Simulation summary

We ran r2SCAN+rVV10 on Cs2NaAsS4 (C2/m) and found that its mean Bader charge (Cs) is 0.82 e, its mean Bader charge (Na) is 0.86 e, its mean Bader charge (As) is 1.21 e and its mean Bader charge (S) is -0.93 e.